When a two-dimensional (2D) nanosheet of B3P2N is calculated with RPBE, the CBM depth below vacuum is 3.4 eV.

We ran DFT (PBEsol) on YNi2P2 (I4/mmm) (on the lattice of YNi2Si2) and found that its average nearest-neighbor distance is 2.434 angstrom and its ⟨d⟩ from the P site to its 5 NNs is 2.305 angstrom.

When PdNiSi2 (Pmn2_1) (uniaxial strain ∥ [001]: +2%) is calculated with DFT (PBEsol), the average DOS within approximately ±0.2 eV of the Fermi level is 0.262 states/eV per atom.

When plumbous oxide (P4/nmm) (at the lattice parameters of SnO) is calculated with DFT-LDA, the maximum phonon frequency at Γ (simulation cell) is 507.2 1/cm.

When WFe (Cmmm) ((001) plane strained biaxially by -3.6%) is calculated with DFT (PBEsol), the average DOS within approximately ±0.4 eV of the Fermi level is 0.788 states/eV per atom, the highest spin moment of any atom is 1.905 Bohr magnetons, the ΔE vs. the undeformed cell is 64.45 meV/atom and the mean biaxial stress (tension positive) is -23.06 GPa.

We ran DFT (PBE) on NaInO (F-43m) and found that its ρ_calc is 4.439 g/cm^3, its average nearest-neighbor distance is 2.654 angstrom, its length of lattice vector a is 6.128 angstrom and its ⟨d⟩ from the In site to its 4 NNs is 2.654 angstrom.

When Co3PtSi4 (R3) (uniaxial strain ∥ [0001]: +2%) is calculated with DFT (PBE), the cell volume per atom is 12 Å³ per atom.

We ran MACE-MPA-0 (machine-learned potential) on Ba4As3 (I-43d) and found that its cell volume per atom is 40 Å³ per atom.

When NaH2AlCO5 (Imma) (uniaxial strain ∥ [001]: -1%) is calculated with DFT (PBEsol), the ΔE vs. the undeformed cell is 0.255 meV/atom and the longitudinal stress in uniaxial tension (+) or compression (−) is -0.714 GPa.

We ran DFT-LDA on sodium yttrium tetrafluoride (R-3m) and found that its G_Hill is 37.89 GPa, its Hill-averaged Young's modulus is 95.38 GPa, its C11 is 154.2 GPa, its C12 is 53.98 GPa and its C13 is 35.02 GPa.

We ran r2SCAN+D3(BJ) on PBr3 (P63) (remark: doubtful) and found that its CBM effective mass is 1.22 mₑ.

We ran r2SCAN meta-GGA on Al2PAs (R3m) and found that its CBM effective mass is 0.33 mₑ.

We ran DFT (PBE) on CdHgZnTe3 (Imm2) and found that its calculated min. direct gap is 0.401 eV.

When RuNi2Si6 (I4/mmm) is calculated with DFT (PBEsol), the formation energy is -0.4 eV per atom.

When AuAl (Pm-3m) is calculated with DFT (PBEsol), the cell volume per atom is 16 Å³ per atom.

When NaTiSSe (Pmm2) ((001) plane strained biaxially by +2%) is calculated with r2SCAN meta-GGA (remark: doubtful: so small a gap may close between the k-points), the calculated bandgap energy is 0.0 eV.